First-principles data

[r2SCAN+rVV10] As₂TeSe₂ (R3̄m, no. 166): As 4s electron count per atom (filled states) = 1.9, barycentre of the filled part of the As 4s band referenced to the valence band edge Ev = -10.62 eV, As 4p electron count per atom (filled states) = 2.8, Te 5s electron count per atom (filled states) = 1.8, barycentre of the filled part of the Te 5s band referenced to the valence band edge Ev = -11.10 eV, Te 5p electron count per atom (filled states) = 4.2
[r2SCAN] Sn₂Ga₂Y₃ (Immm, no. 71): Y 4d electron count per atom (filled states) = 2.1, centre of gravity of the occupied Y 4d states with respect to the Fermi energy = -1.82 eV, Ga 4s electron count per atom (filled states) = 1.0, centre of gravity of the occupied Ga 4s states with respect to the Fermi energy = -7.24 eV, Ga 4p electron count per atom (filled states) = 2.4, centre of gravity of the occupied Ga 4p states with respect to the Fermi energy = -3.11 eV
[r2SCAN] MgGa (I41/a): Ga 4s electron count per atom (filled states) = 1.3, centre of gravity of the occupied Ga 4s states with respect to the Fermi energy = -6.49 eV, Ga 4p electron count per atom (filled states) = 2.9, centre of gravity of the occupied Ga 4p states with respect to the Fermi energy = -3.12 eV
[r2SCAN] W₃As₄ (C2/m, no. 12): W 5d electron count per atom (filled states) = 5.1, centre of gravity of the occupied W 5d states with respect to the Fermi energy = -2.79 eV, As 4s electron count per atom (filled states) = 1.6, centre of gravity of the occupied As 4s states with respect to the Fermi energy = -11.39 eV, As 4p electron count per atom (filled states) = 3.5, centre of gravity of the occupied As 4p states with respect to the Fermi energy = -3.78 eV
[r2SCAN] Sn₄Pt₃Ir (P2/m, no. 10): Sn 5p electron count per atom (filled states) = 2.5, centre of gravity of the occupied Sn 5p states with respect to the Fermi energy = -3.85 eV
[r2SCAN] Mo3Pd2N (P4132): Mo 4d electron count per atom (filled states) = 5.0, centre of gravity of the occupied Mo 4d states with respect to the Fermi energy = -2.85 eV, Pd 4d electron count per atom (filled states) = 9.1, centre of gravity of the occupied Pd 4d states with respect to the Fermi energy = -3.76 eV, N 2p electron count per atom (filled states) = 4.0, centre of gravity of the occupied N 2p states with respect to the Fermi energy = -6.13 eV
[r2SCAN+rVV10] Ba₆SbP₂I₃ (C2/m, no. 12): Ba 5p electron count per atom (filled states) = 6.0, barycentre of the filled part of the Ba 5p band referenced to the valence band edge Ev = -12.95 eV, Sb 5s electron count per atom (filled states) = 1.8, barycentre of the filled part of the Sb 5s band referenced to the valence band edge Ev = -7.08 eV, Sb 5p electron count per atom (filled states) = 5.0, barycentre of the filled part of the Sb 5p band referenced to the valence band edge Ev = -0.23 eV
[r2SCAN] IrCoSrAs₂ (I4̄m2, no. 119): Co 3d electron count per atom (filled states) = 7.9, centre of gravity of the occupied Co 3d states with respect to the Fermi energy = -2.15 eV, Ir 5d electron count per atom (filled states) = 8.0, centre of gravity of the occupied Ir 5d states with respect to the Fermi energy = -3.43 eV, As 4s electron count per atom (filled states) = 1.7, centre of gravity of the occupied As 4s states with respect to the Fermi energy = -12.05 eV
[r2SCAN] Ta₄C₃ (R3m, no. 160): Ta 5d electron count per atom (filled states) = 3.8, centre of gravity of the occupied Ta 5d states with respect to the Fermi energy = -3.92 eV, C 2p electron count per atom (filled states) = 3.3, centre of gravity of the occupied C 2p states with respect to the Fermi energy = -4.86 eV
[r2SCAN+rVV10] CsHgAsSe3 (P21/c): As 4p electron count per atom (filled states) = 3.0, Se 4p electron count per atom (filled states) = 4.7, barycentre of the filled part of the Se 4p band referenced to the valence band edge Ev = -1.98 eV
[r2SCAN] AuScGe (P6̄2m, no. 189): Ge 4p electron count per atom (filled states) = 3.4, centre of gravity of the occupied Ge 4p states with respect to the Fermi energy = -3.48 eV
[r2SCAN] SrRhSbO6 (P312): Rh 4d electron count per atom (filled states) = 6.7, barycentre of the filled part of the Rh 4d band referenced to the valence band edge Ev = -4.24 eV, Sb 5s electron count per atom (filled states) = 0.7, barycentre of the filled part of the Sb 5s band referenced to the valence band edge Ev = -8.21 eV, Sb 5p electron count per atom (filled states) = 1.0, barycentre of the filled part of the Sb 5p band referenced to the valence band edge Ev = -5.16 eV